First-principles data

crystal & symmetry & system & functional & remark & result \\
\hline
monoclinic In₃SnBi & C2/m & (001) slab, 10.6 Å thin film & HSE06 & - & electron work function 3.97 eV \\
hexagonal ScAu₅ & P6̄2m & - & PET-OMAD-S (machine-learned potential) & - & formation energy per atom -0.44 eV per atom \\
monoclinic CsClF₂ & C2/m & - & PBEsol & - & electron band mass 1.46 m₀ \\
orthorhombic BaTaNO₂ & Imma & - & SCAN & doubtful: it includes the strain energy of another functional's geometry & formation energy per atom -2.67 eV per atom \\
ZrPtPdIn & F-43m & - & PBEsol & - & density of states within about 0.2 eV of the Fermi energy 0.631 states/eV per atom; mean Fermi velocity ⟨v_F⟩ 4.403 10⁵ m/s; Hill-averaged shear modulus G_H 32.37 GPa; VRH Young's modulus 91.34 GPa; c11 184.4 GPa; c12 163.4 GPa \\
CoPt3Ni2 & C2/m & (010) surface, 8.0 Å film & SevenNet-l3i5 (machine-learned potential) & - & E_surf 2.30 J m-2 \\
rhombohedral Sc₄SbAs₃O₁₂ & R3m & - & HSE06 & - & formation energy per atom -2.46 eV per atom \\
monoclinic TiGa₂F₈ & C2/m & lead substitutional on gallium (Pb_{Ga}), 1 in every 6 substituted & r2SCAN & - & cell spin magnetic moment 1 Bohr magnetons; largest local magnetic moment (spin contribution) 0.497 Bohr magnetons \\